Calculated properties

We ran PBEsol on monoclinic Sr<sub>2</sub>MgAlIn<sub>2</sub> in Cm, monoclinic (+2.25% uniaxial strain along [010]) and found that its lowest optical-branch frequency at the BZ center (negative for an imaginary mode) is 66.18 cm^-1.
We ran r2SCAN on NaAlSnTeSe3 in P1 (at 4 GPa) and found that its lowest optical-branch frequency at the BZ center (negative for an imaginary mode) is 51.19 cm^-1, its ε<sub>∞</sub> (isotropic average) is 6.349 and its orientationally averaged refractive index in the long-wavelength limit is 2.520.
When cubic NiCuAs in F-43m, cubic is calculated with PBEsol, the lowest optical-branch frequency at the BZ center (negative for an imaginary mode) is 168.2 cm^-1.
We ran PBEsol on monoclinic barium metaniobate (BaNb<sub>2</sub>O<sub>6</sub>) in C2/m, monoclinic and found that its lowest optical-branch frequency at the BZ center (negative for an imaginary mode) is 84.36 cm^-1, its ε<sub>∞</sub> (isotropic average) is 4.224 and its orientationally averaged refractive index in the long-wavelength limit is 2.055.
When tetragonal MgAu<sub>2</sub>SnTe<sub>4</sub> in I-4, tetragonal is calculated with PBEsol, the lowest optical-branch frequency at the BZ center (negative for an imaginary mode) is 19.59 cm^-1.
We ran HSE06 on SrMg2H6 in P4/mmm (at 4 GPa) and found that its lowest optical-branch frequency at the BZ center (negative for an imaginary mode) is 174.6 cm^-1.
We ran r2SCAN on tetragonal Nb<sub>2</sub>Pd in I4/mcm, tetragonal (on the lattice of Nb2Ni) and found that its lowest optical-branch frequency at the BZ center (negative for an imaginary mode) is 77.48 cm^-1.
When BaSrAg2S2Se in Cm (at 3 GPa) is calculated with r2SCAN, the lowest optical-branch frequency at the BZ center (negative for an imaginary mode) is 58.06 cm^-1, the ε<sub>∞</sub> (isotropic average) is 6.359 and the orientationally averaged refractive index in the long-wavelength limit is 2.522.
When TlScF6 in R-3 (+2.4% uniaxial strain along [0001]) is calculated with PBEsol, the lowest optical-branch frequency at the BZ center (negative for an imaginary mode) is 84.00 cm^-1, the ε<sub>∞</sub> (isotropic average) is 2.554, the orientationally averaged refractive index in the long-wavelength limit is 1.598 and the linear birefringence (e-ray index minus o-ray index) is 0.036.
When ZrWSe2Te2 in P2/m is calculated with rev-vdW-DF2, the lowest optical-branch frequency at the BZ center (negative for an imaginary mode) is 61.09 cm^-1.
When cubic SrCu<sub>4</sub>In in F-43m, cubic is calculated with PBEsol, the lowest optical-branch frequency at the BZ center (negative for an imaginary mode) is 95.51 cm^-1, the e-ph coupling constant is 0.317 and the electron mean free path at 300 K is 8.250 nm.
We ran MACE-MPA-0 (machine-learned potential) on trigonal PdAuAgIn<sub>2</sub> in P3m1, trigonal and found that its lowest optical-branch frequency at the BZ center (negative for an imaginary mode) is 47.87 cm^-1.